At the RPBE//rev-vdW-DF2 level, *CH3CCCCH → *CH2CCCCH + *H over Mo(110) (remark: not checked against measurements) shows a ΔE of reaction with adsorbates at infinite separation of 0.15 eV.
At the optB88-vdW//rev-vdW-DF2 level, *CH3NH → *CH2NH + *H over Ru(0001) (remark: not checked against measurements) shows a ΔE of reaction with adsorbates at infinite separation of -0.16 eV.
According to ωB97M-V//r2SCAN+rVV10, the reaction Mo(CO)6 → Mo(CO)5* + CO on dried a-SiO2 with strained, exposed Si sites and 1.4 free OH/nm² (slab cell with a surface area of 1.45 nm²) (remark: not checked against measurements; one patch of a glass that a learned potential made; the slab has a lower form) has a reaction energy to the adsorbed products, relative to the separated reactants of 0.11 eV, a ΔE, separated reactants → separated products of 0.40 eV and a desorption energy E_des of the gas-phase product of 0.29 eV.